First-principles data

[TPSS] TiPt₂S₂Se₄ (space group P-3m1), neutral antisite titanium on the platinum sublattice, 36-atom cell, from the pure elements (remark: doubtful: it includes the strain energy of another functional's geometry): defect formation enthalpy ΔH_f = -1.93 eV
[WC] Hf₂InN (space group R-3m), oxygen replacing nitrogen, 1 in 7: DOS within ~0.4 eV of E_F = 0.381 states/eV per atom
[PBEsol] PtZn3 (space group C2/m), neutral Zn vacancy (site 2 of 3), 32-atom cell, Pt-rich: defect formation enthalpy ΔH_f = 0.42 eV
[r2SCAN] Ca₃Ni₂Zn₂Sb₄ (space group P-3m1), neutral antisite zinc on the calcium sublattice (9-fold site), 33-atom cell: average outward breathing displacement of the defect's nearest neighbours = -0.292 Å, maximum host-atom displacement Δr_max = 0.755 Å
[PBEsol] Ba₃CaZn₄Sn₄ (space group C2/m): DOS within ~0.4 eV of E_F = 0.362 states/eV per atom
[r2SCAN] MoIr2 (space group I41/amd), (001) surface, 17.3 Å film: E_vac − E_F = 5.07 eV
[PBEsol+DMFT] BaMnS₂O₈ (space group R-3), chlorine replacing oxygen (3-fold site), 1 in 32: largest local d moment surviving at long times in the paramagnet = 4.882 μ_B, maximum instantaneous local moment of a d shell = 4.893 μ_B
[HISS] YTlSSe (space group P6₃mc), (11-20) slab, 10.1 Å film (remark: doubtful: it includes the strain energy of another functional's geometry): surface formation energy = 0.62 J/m2
[PET-OMAD-S (machine-learned potential)] Ag₄HgGe₂S₇ (space group Cc), gallium replacing germanium (site 1 of 2), 1 in 4: substitution energy = -0.36 eV
[r2SCAN+rVV10] NiV2O6 (space group C2/c), neutral V vacancy, 36-atom cell: net spin magnetization integrated over the cell = 11 μ_B, maximum spin magnetic moment on a single atom = 1.929 μ_B
[MS0] Ta₂Pd (space group Fmmm), (110) slab, 13.8 Å film: E_vac − E_F = 4.21 eV
[r2SCAN] Fe2P (space group Pnma), (100) surface, 11.0 Å film (remark: doubtful: it includes the strain energy of another functional's geometry): surface formation energy = 1.56 J/m2